First-principles data

Within r²SCAN, a C-on-O substitution paired with a Zn-on-Ga substitution in beta-Ga2O3 [C2/m, no. 12] (charge +3, on the O site with 3 Ga at 1.84 to 1.94 Å and the Ga site with 4 O at 1.84 to 1.87 Å) is found to have a q_Bader(Ga) for one atom 3.2 Å from the defect center of 1.85 e, a q_Bader(O) for one atom 3.3 Å from the defect center of -1.28 e, a q_Bader(Ga) for one atom 3.3 Å from the defect center of 1.97 e, a q_Bader(O) for one atom 3.5 Å from the defect center of -1.30 e, a q_Bader(Ga) for one atom 3.8 Å from the defect center of 1.98 e and an average Bader charge of 2 O atoms 3.9 Å from the defect center of -1.29 e.
an added Ga atom in a-Zn2SiO4 (charge +3, mean over cells' lowest sites) was studied in r²SCAN (remark: a learned potential made the glass), where its Ga Bader charge equals 1.99 e and its total magnetic moment equals 0.0 Bohr magnetons.
Within r²SCAN, Hg on Ga's site in zinc-blende GaAs [F-43m] (charge -1, atom: Ga with 4 As at 2.41 to 2.46 Å, 4.0 Å from the defect) is found to have a ground-state Bader charge of Ga of 0.67 e and a Bader charge difference Δq of Ga (defective minus pristine crystal) of 0.00 e.